First-principles data

Calculations on tetragonal Fe₅B₂Ge [I4/mcm] with MACE-MPA-0 (machine-learned potential) yield a modulus of rigidity (Hill average) of 100.6 GPa, a Young's modulus (Voigt–Reuss–Hill average) of 257.0 GPa, a single-crystal elastic constant C11 of 327.5 GPa, a single-crystal elastic constant C12 of 155.8 GPa, a single-crystal elastic constant C13 of 134.0 GPa and a single-crystal elastic constant C33 of 252.2 GPa.